Calculated properties

orthorhombic hafnium tin oxide HfSn3O8 (Pmmm, No. 47); PBEsol; mean atomic volume 12.3 Å3/atom
hexagonal barium strontium vanadium oxide BaSr3V2O9 (P6_3/mmc, No. 194); PBE+U; unit-cell parameter a 5.700 Å; cell length c 16.91 Å
tetragonal InTlTe2 (I4/mcm, No. 140); PBE; calculated band gap 0.58 eV; vs lab value: band gap = 0.86 eV (indirect)
MgCd2ZnS4 (P3m1), +0.8% uniaxial strain along [11-20]; PBEsol; calculated band gap 1.34 eV
tetragonal strontium titanium ruthenium oxide Sr2TiRuO6 (P4/mmm, No. 123), +2.4% biaxial (100) strain at constant perpendicular cell length; PBEsol; mean density of states in a window of roughly ±0.2 eV centred on E_F 0.368 states/eV per atom; spin polarization around the Fermi energy 17.78 %; highest spin moment of any atom 0.435 Bohr magnetons
monoclinic ruthenium oxide RuO4 (C2/c, No. 15); r2SCAN+D3(BJ); effective mass of electrons 2.37 m_e
rhombohedral sodium lithium niobium oxide NaLiNb2O6 (R3, No. 146), +1.6% biaxial (0001) strain at constant perpendicular cell length; PET-OMAD-S+D3(BJ) (machine-learned potential); elastic strain energy 5.806 meV atom⁻¹; mean in-plane stress (negative in compression) 4.883 GPa
trigonal Mo3WSe2Te6 (P3m1, No. 156), ε_biax = +4.5% in the (0001) plane; LDA; calculated band gap 0.00 eV
monoclinic magnesium cadmium tungsten oxide MgCdW2O8 (P2, No. 3), uniaxially strained by +1.2% along [001]; HSE06@PBE; calculated band gap 4.92 eV
HgZnSe2 (P3m1); PBEsol; formation energy -0.40 eV/atom
CuAu-type IrNb; PET-MAD-S 1.6 (machine-learned potential); formation energy -0.58 eV/atom
arsenopyrite (FeAsS), ε_biax = -1.5% in the (100) plane; r2SCAN (remark: doubtful); calculated minimum direct band gap 0.992 eV; vs lab value: unstrained FeAsS (P21/c): band gap = 0.78 eV